Simulation summary

When cobalt incorporated on the copper sublattice in Cu3AsS4 in P-43m (1/12 substitution) is calculated with LDA, the average DOS within approximately ±0.4 eV of the Fermi level is 0.442 states/eV per atom, the near-EF spin polarization is -3.10 % and the largest atomic spin magnetic moment is 0.908 Bohr magnetons.
We ran HSEsol on the (0001) surface of MnPt3 in P63/mmc (6.8 Å slab) (remark: doubtful: it includes the strain energy of another functional's geometry) and found that its E_surf is 1.72 J/m².
We ran PBEsol on the (110) surface of CeSb in Fm-3m (11.1 Å slab) and found that its E_surf is 1.15 J/m².
We ran rev-vdW-DF2 on tungsten incorporated on the barium sublattice in trigonal BaSi2 (1/9 substitution) (remark: doubtful: it includes the strain energy of another functional's geometry) and found that its energy of substitution is 4.27 eV.
When oxygen incorporated on the nitrogen sublattice in La2NiN2 in I4/mmm (1/10 substitution) is calculated with HSEsol (remark: doubtful: the average over energy may be far from the value at the Fermi level itself, and can even change the other way), the average DOS within approximately ±0.4 eV of the Fermi level is 0.119 states/eV per atom.
When the (110) surface of FePd2Au in P4/mmm (7.8 Å slab) is calculated with vdW-DF-cx, the WF is 5.08 eV.
When phosphorus incorporated on the selenium sublattice (site 1 of 4) in TaSe2 in P-6m2 (1/24 substitution) is calculated with HSE06+D3(BJ) (remark: doubtful: it includes the strain energy of another functional's geometry), the energy of substitution is 1.55 eV.
We ran WC on a (001)-oriented slab of Mg3PdIn (≈9-Å-thick layer with the outermost In substituted by Tl, indices in the ordered crystal's lattice basis) and found that its WF is 3.97 eV.